rhombohedral Cr2C (dichromium carbide) (space group R-3m) was studied in r²SCAN, where its magnetic moment equals 0.00 μB/atom.
AlCr2Se4 (space group Fd-3m) was studied in r²SCAN, where its magnetic moment equals 0.99 μB/atom.
Within r2SCAN+U+rVV10, triclinic TlIn2TiBr6 (space group P-1) is found to have a magnetic moment of 0.10 μB/atom.
orthorhombic CaFe5O7 (space group Cmcm) was studied in r2SCAN+U, where its magnetic moment equals 0.00 μB/atom.
Within r²SCAN, Sc12MgCo5 (space group Immm) is found to have a magnetic moment of 0.00 μB/atom.
LiEuF3 (space group Pm-3m) was studied in r²SCAN, where its magnetic moment equals 1.40 μB/atom.
Within r2SCAN+U, monoclinic Rb2NpF7 (space group C2/c) is found to have a magnetic moment of 0.20 μB/atom.
Within r²SCAN, tetragonal V2NiAl (space group P4/mmm) is found to have a magnetic moment of 0.00 μB/atom.